ordered In0.25Ga0.75S (P3m1) by PET-OMAD-S (machine-learned potential) (remark: doubtful: it includes the strain energy of another functional's geometry) → formation energy -0.6 eV per atom
SrCaTi2O6 (P4/mmm) by SevenNet-l3i5+D3(BJ) (machine-learned potential) → formation energy -3.2 eV per atom